DFT results

crystal & symmetry & case & functional & remark & result \\
\hline
adsorbate-free CoSi$_2$(111) cut to expose an intact Si-Co-Si sandwich layer & - & surface Si atom (bonded to 2 Co and Si, and to C of the adsorbate; 0.1 Å above the adsorbate-free surface's top heavy atom) beside reacted CF (split into C (on Si) and F (on Si)), surface coverage 0.91 nm⁻² & r²SCAN ΔSCF on r²SCAN+rVV10 geometries & its lab check passed, but had no case like this; other products may be lower & E$_B$(Si 2p3/2) (E$_F$ = 0, calibrated to one experimental line) 99.13 eV; XPS chemical shift of Si 2p3/2 from the substrate component -0.26 eV; ΔBE_initial(Si 2p3/2) vs. substrate peak -0.04 eV; Si 2p3/2 core-level shift from the substrate line (final-state part only) -0.22 eV \\
YAl3N4 & Cm & As on Al's site, an ordered alloy, on the 2a site with 4 N neighbours at a mean 1.96 Å, in the growth that favours it most, with chemical potentials relative to the elements of -0.75 eV for As and -2.23 eV for Al & r²SCAN with HSE06 band edges & the host itself is unstable; the chemical potentials are unsure; an unsure finite-size correction; not checked against measurements & ΔE$_f$(q = -4) with the Fermi energy at the VBM 15.88 eV \\
Heusler Au$_2$ZrIn & - & structure optimized with r2SCAN & LAK + Boltzmann transport with a constant mean free path & not checked against measurements & orbital magnetoresistance with the field perpendicular to the current (three-axis average, field × mean free path = 100 T nm) 0.35 %; orbital magnetoresistance with the field perpendicular to the current (three-axis average, field × mean free path = 1000 T nm) 8.2 %; relative resistivity change from orbital motion in a longitudinal magnetic field, averaged over three axes at Bℓ = 100 T nm 0.35 %; relative resistivity change from orbital motion in a longitudinal magnetic field, averaged over three axes at Bℓ = 1000 T nm 7.5 % \\
amorphous Al2O3 on monolayer WSe2 & - & O atom (bonded to 3 Al at 1.72 to 1.81 Å; 5.5 Å into the amorphous Al2O3 from the interface) in a stack & PBEsol ΔSCF on HSE06+D3(BJ) geometries & atoms' shifts narrowly missed their lab check; one small model of the interface & ΔBE(O 1s) vs. the amorphous Al$_2$O$_3$ interior mean -0.50 eV; initial-state contribution to the O 1s core-level shift relative to the mean line inside the amorphous Al$_2$O$_3$ -0.65 eV; core-hole screening contribution to the O 1s shift with respect to the average line in the interior of the amorphous Al$_2$O$_3$ 0.15 eV \\
α-GaN & - & Hg$_{\mathrm{Ga}}$ defect, spin state with total moment 1 μB for defect charge 0 and 0 μB for defect charge -1 & DD-r²SCAN & such values missed their lab check & vertical emission energy for radiative capture of an electron by the defect in charge state 0 2.23 eV; vertical excitation energy from the defect level to the CBM, initial charge state -1 3.13 eV; classical (Franck-Condon) emission energy for radiative hole capture at charge -1 0.56 eV; optical ionization energy (vertical) for hole detrapping from charge 0 1.46 eV \\
CuAu-I ordered InGaAs2 & P-4m2 & Li migration by the interstitial mechanism, an ordered alloy, path: the lowest for long-range travel within one plane, charge +1 & GGA-PBEsol & a rival form or path lies close; not checked against measurements & volume of migration, defined as +∂E$_m$/∂p 2.2 Å³; strain derivative of the migration barrier for biaxial strain in the (001) plane (tensile positive) -10 meV/%; minimum strain derivative of the migration barrier over orientations, for tensile strain under uniaxial stress along [100] of the tetragonal cell -7 meV/%; highest slope of migration energy versus tensile strain among orientations, uniaxial stress along [100] (tetragonal axes) -2 meV/% \\
α-Al$_2$O$_3$ & - & H$_{\mathrm{i}}$ defect, charge 0, spin 1/2, about S6 symmetry, nucleus: Al with 6 O at 1.85 to 1.98 Å, 2.77 Å from the atom with the most spin, mean of 6 alike & HSE06 & this charge is never the stable one & quadrupole coupling constant C$_Q$(²⁷Al) 1.76 MHz; quadrupole asymmetry parameter 0.38; integrated spin magnetization in the atom's Voronoi volume -0.001 electrons \\
zinc-blende AlP & F-43m & W on Al's site & HSE06 & - & d$_{NN}$(W–P) at q = +2 2.33 Å; tungsten displacement from the lattice site in the +2 charge state 0.06 Å; d$_{NN}$(W–P) at q = +1 2.36 Å; tungsten displacement from the lattice site in the +1 charge state 0.04 Å; d$_{NN}$(W–P) at q = 0 2.39 Å; tungsten displacement from the lattice site in the 0 charge state 0.05 Å \\
gaseous SOBr & - & name: bromooxosulfur & ωB97M-V//ωB97X-D3(BJ) & not checked against measurements; a ground state's spin is unsure & AEA 2.02 eV \\
Ir on Pt's site beside a vacancy of S in free-standing monolayer 1T-PtS2 & - & - & rev-vdW-DF2 & such values missed their lab check & (-1/-2) CTL above the VBM 2.70 eV; (-1/-2) CTL below the CBM -0.94 eV; ε(-1/-2) vs. vacuum -3.86 eV \\
gas-phase reaction of MoOCl$_4$ with SiH$_3$N(CH$_3$)$_2$ to give MoO(N(CH$_3$)$_2$)Cl$_3$ and SiH$_3$Cl & - & - & ωB97X-D3(BJ) & - & singlet TS entropy relative to isolated reactants (T = 298 K, p = 1 bar) -211.9 J/(mol K); zero-point vibrational energy contribution to the enthalpy of activation from separated reactants along the singlet path 10.7 kJ mol⁻¹ \\
diamond cubic Si & No. 227 & V$_{\mathrm{Si}}$–F$_{\mathrm{i}}$ complex, ground-state configuration in each charge state & r²SCAN & - & lowest diagonal component of the elastic dipole tensor in its principal axes, for charge state +1 and a Fermi level at the valence band edge (positive if it swells the crystal) -2.3 eV; intermediate principal value of the elastic dipole tensor (positive = expansive) for charge state +1, Fermi level at the VBM -2.3 eV; largest eigenvalue of the defect force-dipole tensor at charge +1, with the Fermi level at the valence band edge (positive when the defect expands the lattice) 8.2 eV \\